[r²SCAN+U] BiCu3Co4O12 (Im-3): atomic volume = 9 Å^3/atom
[r²SCAN] Tl3Sr4Li (R-3m): atomic volume = 34 Å^3/atom
[r²SCAN] Zn7Pt4Ba3 (C2/m): atomic volume = 22 Å^3/atom
[r²SCAN] MnGeO (Pmn21): atomic volume = 14 Å^3/atom